Crystal  Case  Theory  Remark  Result
oxygen vacancy near the a-ZrO2/a-Al2O3 interface  4.2 Å into the amorphous ZrO2 from interface 1, at a site bonded to 3 Zr  hybrid DFT (HSE06)  one site in one model; the glass itself may hold the carrier; this method missed its lab check  Fermi level above the amorphous ZrO2 VBM at which charge states +1 and 0 have equal formation energy 4.31 eV; conduction band minimum of amorphous ZrO2 minus the (+1/0) charge transition level 0.75 eV; Fermi level above the amorphous Al2O3 VBM at which charge states +1 and 0 have equal formation energy 4.34 eV; conduction band minimum of amorphous Al2O3 minus the (+1/0) charge transition level 1.10 eV; Fermi level above the amorphous ZrO2 VBM at which charge states 0 and -1 have equal formation energy 4.72 eV; conduction band minimum of amorphous ZrO2 minus the (0/-1) charge transition level 0.34 eV
oxygen vacancy near the a-ZrO2/a-SiO2 interface  2.7 Å into the amorphous ZrO2 from interface 1, at a site bonded to 3 Zr  TASK  one site in one model; the glass itself may hold the carrier; includes a wider rearrangement of the stack; not converged with the cell's size; the same calculation in HSE06 missed its lab check  Fermi level above the amorphous ZrO2 VBM at which charge states +1 and 0 have equal formation energy 4.23 eV